DFT results

| Formula | Space group | System | Method | Remark | Result |
|---|---|---|---|---|---|
| TaMn<sub>5</sub>Al<sub>4</sub> (101) | P4/mmm | film 11.7 angstroms in thickness | HSE06 hybrid DFT | - | net magnetization 1.59 μB/atom |
| BaSr2Ti3O9 | P4/mmm | neutral Sr vacancy, 30-atom cell, from the pure elements | r2SCAN meta-GGA | doubtful: the cell's symmetry or starting geometry may have kept it from a lower structure | ΔE<sub>f</sub> 9.78 eV |
| WZnAl<sub>2</sub> | I4/mmm | Ga-for-Al substitution, 1 of 18 replaced | r2SCAN meta-GGA | - | unit-cell parameter a 3.763 Å; unit cell dimension c 8.238 Å; average bond length at the dopant site (12 nearest neighbors) 2.752 Å; change in cell volume per atom -0.035 % |
| Mo3Ga3B | Imm2 | - | optPBE-vdW | - | density of states within about 0.4 eV of the Fermi energy 0.755 states/eV per atom |